Calculated properties

compound, space group, case, functional, computed minimum direct energy gap [eV], harmonic average of the effective mass of holes over crystal directions [mₑ]
Mg2Ga2S5, P-3m1, "sheet, 1 layer", HISS, 3.083, 0.572